When trigonal Y2RhZn6 (P-3m1) is calculated with r2SCAN meta-GGA, the Y 4d orbital occupancy per atom is 2.6, the E_F-referenced center of mass of the occupied Y 4d partial DOS is -2.14 eV, the Rh 4d orbital occupancy per atom is 8.6, the E_F-referenced center of mass of the occupied Rh 4d partial DOS is -2.36 eV, the Zn 3d orbital occupancy per atom is 10 and the E_F-referenced center of mass of the occupied Zn 3d partial DOS is -7.45 eV.

We ran r2SCAN meta-GGA on orthorhombic La5CoGa2 (Pbam) and found that its heat of formation is -0.37 eV atom⁻¹.

When monoclinic La3Pd4Al7 (C2/m) is calculated with r2SCAN meta-GGA, the nearest-neighbour Pd–Al distance is 2.51 Å and the nearest-neighbour La–Pd distance is 2.97 Å.

We ran GW (G₀W₀@HSE06) on monoclinic Cu2HgSiTe3Se (Cm) and found that its Z factor at the valence band edge is 0.76 and its spectral weight of the quasiparticle peak at the CBM is 0.79.

We ran r2SCAN meta-GGA on tetragonal HfMnRu2 (P4/mmm) and found that its computed electronic band gap E_g with SOC included is 0.00 eV.

When As2SO6 (P21212) is calculated with r2SCAN+rVV10, the CB effective mass m_n* within the layers is 1.9 m₀, the m*_DOS (electrons) is 2.9 m₀, the N_c at 300 K is 1.2e+20 cm^-3, the energy distance from the lowest conduction band to the next is 0.00 eV, the valence-band hole effective mass is 1.8 m₀ and the in-plane hole effective mass is 2.4 m₀.

When FeCu3Zn4 (P4/mmm) is calculated with r2SCAN meta-GGA, the net spin moment is 0.00 μB/atom.

When rhombohedral BaPd2Au (R-3m) is calculated with r2SCAN meta-GGA, the average Bader volume per Ba atom is 23.7 Å3, the average Bader volume per Pd atom is 19.9 Å3 and the average Bader volume per Au atom is 21.7 Å3.

We ran r2SCAN+U on monoclinic Cs3Na2VF9 (C2/m) and found that its magnetic polarization J is 0.044 T.

We ran r2SCAN+rVV10 on triclinic AuSeO3 (P-1) and found that its ratio of bulk to shear moduli (K/G) is 2.10, its longitudinal wave velocity is 2.72 km s⁻¹, its S-wave velocity V_S is 1.47 km s⁻¹, its v_m is 1.64 km s⁻¹, its Debye temperature T_D is 197 K and its glass limit of κ_lat is 0.51 W/mK.

We ran r2SCAN meta-GGA on orthorhombic AuScSnS3 (Cmcm) and found that its average volume per atom is 22.4 Å³ per atom.

When orthorhombic Nd3S2Br5 (Pnma) is calculated with r2SCAN+rVV10, the average volume per atom is 27.7 Å³ per atom.